Computed values

Q: What does GGA-PBEsol give for ordered Li2Te0.75S0.25 [Pm-3m]?
A: The mass density is 3.195 g/cm^3, the average nearest-neighbor distance is 2.615 Å, the unit-cell parameter a is 6.253 Å, the mean bond length at the S site for 8-fold coordination is 2.568 Å and the mean bond length at the Te site for 8-fold coordination is 2.757 Å.

Task: estimate the r2SCAN meta-GGA result for Hf3TaSiC [Aem2].
Answer: mass density 13.12 g/cm^3, average nearest-neighbor distance 2.524 Å, unit-cell parameter a 8.596 Å, b-axis lattice constant 5.101 Å, cell length c 8.738 Å and mean bond length at the C site for 10-fold coordination 2.541 Å

Q: What does r2SCAN meta-GGA give for Y8C2Bi3Sb [Amm2]?
A: The mass density is 6.649 g/cm^3, the average nearest-neighbor distance is 2.653 Å, the unit-cell parameter a is 6.830 Å, the b-axis lattice constant is 6.830 Å, the cell length c is 15.89 Å and the mean bond length at the Sb site for 9-fold coordination is 3.332 Å.

Q: What does r2SCAN meta-GGA give for AgAuCu4I4Br4 [Imm2]?
A: The mass density is 5.559 g/cm^3, the average nearest-neighbor distance is 2.511 Å, the unit-cell parameter a is 8.074 Å, the b-axis lattice constant is 8.300 Å, the cell length c is 12.36 Å and the mean bond length at the Ag site for 4-fold coordination is 2.717 Å.